hybrid DFT (HSE06) predicts that K-site Ba (Ba_K) in antifluorite K2Te has a (0/+) donor level above the valence band of 2.85 eV and a (0/+) donor level below the conduction band of 0.14 eV.
r2SCAN+rVV10 predicts that a configurationally random alloy of PbxMn1−xSe (x = 0.75) [No. 225] has a mean atomic volume of 26.8 A^3/atom.